Computed values

With r2SCAN, we obtain for Sr₂Sn₄SbAs₃ (Cm, No. 8) a ΔEf of -0.59 eV/atom. With PBEsol, we obtain for Zr₂TaIr (P4₂/mmc, No. 131) a mean density of states in a window of roughly ±0.2 eV centred on EF of 0.900 states/eV per atom, a shear modulus (VRH average) of 45.91 GPa, an isotropic Young's modulus in the Voigt–Reuss–Hill (VRH) scheme of 127.2 GPa, an elastic stiffness coefficient c11 of 286.6 GPa, an elastic stiffness coefficient c12 of 127.6 GPa and an elastic stiffness coefficient c13 of 124.1 GPa. With PBEsol, we obtain for Ag2ZnGa2 (P-3m1) (remark: without LO-TO splitting) a maximum zone-center phonon frequency (no LO-TO splitting) of 216 cm⁻¹. With HSE06, we obtain for Pb3Sn3SeS5 (Cm) (+0.75% biaxial strain in the (100) plane) an a of 7.025 Å, a unit-cell edge length b of 12.33 Å, a lattice parameter c of 8.044 Å, a mass per unit volume of 6.068 g/cc, a mean nearest-neighbour (NN) spacing of 2.753 Å and a minimum first-shell coordination distance d_min of Pb of 2.773 Å. Calculations on Mg₂Sn₂P₃As (C2, No. 5) with PBEsol yield a vt (polycrystal) of 2.582 km s⁻¹ and a θD^el of 292.3 K. Calculations on orthorhombic SrCuO₂ with r2SCAN yield a longest O bond length in the first coordination shell of 1.968 Å. Calculations on CaYTiPt₂ (I4̄m2, No. 119) with r2SCAN yield a ΔEf of -0.84 eV/atom. With PET-MAD-S 1.6 (machine-learned potential), we obtain for ordered Sn₀.₀₆₂₅Ge₀.₇₅Si₀.₁₈₇₅ (P3m1, No. 156) (under biaxial strain of +3% in the (0001) plane, other dimensions fixed) (remark: without LO-TO splitting) a maximum zone-center phonon frequency (no LO-TO splitting) of 382 cm⁻¹. Calculations on LaBrI₂ (P2₁/m, No. 11) with DD-RSH-CAM+SOC yield a calculated smallest direct gap of 3.783 eV. Calculations on CsKScInCl6 (R3) with optB88-vdW yield a volume per atom of 31.4 Å^3/atom. With SCAN0, we obtain for CaC2-type barium peroxide (uniaxial strain ∥ [110]: +1.5%, transverse dimensions constant) a calculated energy band gap of 4.77 eV. With r2SCAN, we obtain for CdHfN₂ (R3̄m, No. 166) a ΔEf of -0.95 eV/atom.